First-principles data

According to HSE06 on r²SCAN geometries, an extra Ag atom in hydrogenated amorphous silicon carbide (SiC:H) with 42% H (charge +1, Fermi level at mid-gap, mean over cells' lowest sites) (remark: not checked against measurements; the glass is a bond-switching model) has a solution energy (against a free Ag atom) of 0.00 eV.
According to PBEsol on r²SCAN geometries, a Sc-for-W substitution (Sc_W) in CW [P-6m2, No. 187] (rich limits from the elemental reference phases or the onset of spontaneous vacancy formation, neglecting secondary compound phases) (remark: not checked against measurements; may not be converged with the cell's size) has a solution energy (W-rich, Sc from bulk Sc) of 1.78 eV and a solution energy (C-rich, Sc from bulk Sc) of 1.29 eV.
According to HSE06 on r²SCAN geometries, Zn_i in a-SiOCN:H (11% H) (total charge +2, E_F halfway between the band edges, sample mean over cells with the metal at each cell's lowest-energy site) (remark: not checked against measurements; the glass is a bond-switching model) has a solution energy (against a free Zn atom) of 1.63 eV.
At the PBEsol on r²SCAN geometries level, a Nb-for-Hf substitution (Nb_Hf) in CHf [Fm-3m, No. 225] (rich limits from the elemental reference phases or the onset of spontaneous vacancy formation, neglecting secondary compound phases) (remark: not checked against measurements) shows a solution energy (Hf-rich, Nb from bulk Nb) of -0.26 eV and a solution energy (C-rich, Nb from bulk Nb) of -1.48 eV.
At the PBEsol on r²SCAN geometries level, a Sn-for-vanadium substitution (Sn_V) in NV [P-6m2, No. 187] (remark: not checked against measurements) shows a solution energy (against bulk Sn and bulk V) of 6.76 eV.
At the optB86b-vdW on r²SCAN geometries level, a Fe-for-Ti substitution (Fe_Ti) in Si3Ti5 [P6_3/mcm, No. 193] (most stable of the symmetry-inequivalent sites, chemical-potential limits from the pure elements or the onset of spontaneous vacancies, other compounds neglected) (remark: not checked against measurements) shows a solution energy (Ti-rich, Fe from bulk Fe) of 0.69 eV and a solution energy (Si-rich, Fe from bulk Fe) of -0.56 eV.
At the optB86b-vdW on r²SCAN geometries level, Zn on Nb's site in Nb4N3 [I4/mmm] (the lowest of the inequivalent sites, rich limits set by the pure elements or spontaneous vacancies, ignoring other compounds) (remark: not checked against measurements) shows a solution energy (Nb-rich, Zn from bulk Zn) of 2.28 eV and a solution energy (N-rich, Zn from bulk Zn) of 0.27 eV.
At the r²SCAN level, F at an interstitial site (F_i) in Al2Pt [Fm-3m, No. 225] (energetically preferred site: F bonded to 2 Al, host Pt pushed off lattice sites, F from HF, H2 released) (remark: not checked against measurements; the lowest interstitial has a host atom off its site, which may take a high barrier to reach; in the undisturbed crystal it would dissolve less, bind to vacancies more strongly and perhaps move faster) shows a solution energy (without zero-point energy) of 0.42 eV and a solution energy (with zero-point energy) of 0.35 eV.